bare noncrystalline HfO2, MoCl5 adsorbed on a full inhibitor layer of aniline (bound by aniline → C6H6N* + H*; 1.7 per nm²), simulation cell cross-section 1.19 nm²
functional: transition-state theory on r²SCAN+rVV10
remark: not checked against measurements; one patch of a glass that a learned potential made; with estimated vibrations
Arrhenius activation energy of molecular desorption at 400 °C: 2.53 eV
log10 of the prefactor of molecular desorption in s⁻¹ at 400 °C: 18.9
log10(k_des/s⁻¹) for molecular desorption at 250 °C: -5.5
log10(k_des/s⁻¹) for molecular desorption at 400 °C: 0.0
log10(k_des/s⁻¹) for molecular desorption at 550 °C: 3.4

P-for-S substitution in a freestanding 1T-phase PtS2 monolayer
functional: rev-vdW-DF2
remark: such values missed their lab check
(+1/0) donor level above the valence band: 0.04 eV
donor ionization energy (+1/0): 1.72 eV
CTL (+1/0) w.r.t. vacuum: -6.52 eV
acceptor ionization energy (0/−1): 1.06 eV
(0/−1) acceptor level below the conduction band: 0.70 eV
CTL (0/-1) w.r.t. vacuum: -5.50 eV

the gas-phase ion-pair formation e⁻ + ZrCl(NMe2)2 → ZrCl(NMe2)⁺ + NMe2⁻ + e⁻
functional: r²SCAN-D4//ωB97X-D3(BJ)
remark: not checked against measurements
Eth (thermochemical, 0 K): 9.58 eV

rhodium aluminide (RhAl) (#221), Mg atom occupying a Rh lattice site (Mg_Rh)
functional: PBEsol
remark: not checked against measurements
formation energy relative to the most stable Mg site in the extreme Rh-rich limit, where a native defect has zero formation energy: 4.33 eV
formation energy relative to the most stable Mg site in the extreme Al-rich limit, where a native defect has zero formation energy: 0.66 eV
E_f − E_f,min for Mg sites at mid-range chemical potentials: 2.49 eV

gaseous ZrF(OH)⁺, doublet, cation of: fluoro(hydroxo)zirconium
functional: ωB97X-D3(BJ)
Hirshfeld charge on Zr: 1.27 e
Hirshfeld charge on F: -0.20 e
total Hirshfeld charge on the hydroxido ligand: -0.07 e
Hirshfeld spin density on Zr: 0.98
Hirshfeld spin density on F: 0.01
Hirshfeld spin population on the hydroxo ligand: 0.01

amorphous phase of In-Ga-Zn-O with 2:2:1 cation stoichiometry, Zn atom (bonded to 4 O at 1.89 to 1.99 Å), pristine, quenched model 6
functional: HSE06 on r²SCAN geometries
remark: such values missed their lab check; a learned potential made the glass; the sign means little, as η is near 1
⁶⁷Zn quadrupolar coupling constant C_Q: 12.5 MHz

amorphous In-Ga-Zn oxide (In:Ga:Zn = 1:2:1), O atom (bonded to 1 In, 2 Ga and 1 Zn; 2.55 Å from the defect) at an O vacancy holding two H (charge 0; as two H on metals; the missing O was bonded to 3 In; nearest metals In at 2.1 Å, In at 2.1 Å, In at 2.1 Å, Ga at 3.2 Å and Zn at 3.7 Å)
functional: r²SCAN
remark: such values missed their lab check; a learned potential made the glass; the sign means little, as η is near 1
¹⁷O quadrupole coupling constant (C_Q): -2.92 MHz
EFG asymmetry parameter η: 0.93

AlN (amorphous), one Ne atom, in one cell's bottleneck window, ringed by 4 aluminum and 4 nitrogen atoms, centered 1.24 Å from the nearest atom of the unperturbed matrix, closest approach 1.94 Å between neon and aluminum
functional: transition-state theory on r²SCAN+rVV10
remark: not checked against measurements; a learned potential made the glass; bonds of the glass change; uncertain by an order of magnitude or more; a real film may be far more permeable
log₁₀[P/(mol m⁻¹ s⁻¹ Pa⁻¹)] (that cell, dilute gas, 25 °C): -83.6
log₁₀[P/(mol m⁻¹ s⁻¹ Pa⁻¹)] (that cell, dilute gas, 200 °C): -58.0
log₁₀[P/(mol m⁻¹ s⁻¹ Pa⁻¹)] (that cell, dilute gas, 400 °C): -45.0

bare Ru(0001), reaction RuO4 → RuO3* + O* at a full inhibitor layer of butyl(dimethylamino)dimethylsilane (bound by SiMe2(nBu)(NMe2) → SiC8H20N* + ½ H2; 1.9 per nm²), less one molecule per cell,, 1.57 nm² cell, gas at 10 Pa
functional: transition-state theory on r²SCAN+rVV10
remark: not checked against measurements; an unconfirmed saddle; with estimated vibrations
log10(k_rev/s⁻¹) at 250 °C: 10.9
log10 of the reaction probability at 250 °C: 0.0

the gas-phase dissociation Hacnac → CH3NHC(CH2)CHC(O)CH3 + H, parent molecule: 4-methylamino-3-penten-2-one
functional: r²SCAN-D4//ωB97X-D3(BJ)
remark: not checked against measurements
BDE(0 K): 3.67 eV

gas-phase dissociative ionization e⁻ + TaF4(NHtBu) → TaF4 + NHtBu⁺ (rearranged) + 2 e⁻
functional: r²SCAN-D4//ωB97X-D3(BJ)
remark: not checked against measurements
Eth (thermochemical, 0 K): 8.95 eV

ferroelectric orthorhombic zirconium dioxide, Rh atom occupying a Zr lattice site (Rh_Zr)
functional: r²SCAN with HSE06 band edges
zero-phonon line energy E_ZPL for capture of an electron by the defect with charge 0: 3.39 eV
relaxation energy for electron capture in charge state 0: 0.83 eV
average vibrational quantum for electron capture by a centre of charge 0: 69 meV
lower bound on the Huang–Rhys factor S for electron capture in charge state 0: 12.1
classical electron capture barrier for charge state 0: 1.96 eV
emission linewidth at 300 K for electron capture by the 0 charge state: 0.61 eV